{"compound": "rhombohedral TiBaO₃", "space_group": "R3m", "system": "nickel dopant on a barium site", "method": "HSE", "r_min(Ni–O), charge state q = -1 [angstrom]": 2.06, "displacement of Ni from the lattice site in charge state -1 [angstrom]": 1.43, "r_min(Ni–O), charge state q = -2 [angstrom]": 2.05, "displacement of Ni from the lattice site in charge state -2 [angstrom]": 1.41}